First-principles data

We ran r2SCAN+rVV10 on the reaction C6H11O* + H2O → C6H12O + OH* at a full inhibitor layer of 3-hexyne (bound by hexyne + H* → C6H11*; 2.8 per nm²) on Cu₂O(100) slab with 5.6 bridge-bonded OH per nm² (native Cu oxide model) (surface cell area 1.43 nm²) (remark: the reference surface relaxed to a lower form) and found that its newly formed O-Cu bond length in the product is 1.85 Å.